Calculated properties

Formula & Symmetry & Theory & Remark & net magnetization [μ_B/atom] \\
\hline
NiRuAl$_2$ & Fm-3m, cubic & r2SCAN & - & 0.0 \\
Pr$_2$PdSnO$_7$ & Imma, orthorhombic & r2SCAN & 4f moments left out & 0.0 \\
Fe$_3$Te$_4$ & C2/c, monoclinic & r2SCAN & - & 0.0 \\
Sn2Ti3KSb3 & P6/mmm & r2SCAN+rVV10 & - & 0.0 \\
La2Rh3Al & R-3m & r2SCAN & - & 0.0 \\
Ni$_5$Zn$_8$ & I-43m, cubic & r2SCAN & - & 0.0 \\
Sc$_5$Mg$_2$Hf$_2$Ga$_4$B$_{16}$ & R-3m, rhombohedral & PBEsol & - & 0.0 \\
CsCu$_2$PaSe$_4$ & C2/m, monoclinic & r2SCAN & - & 0.0 \\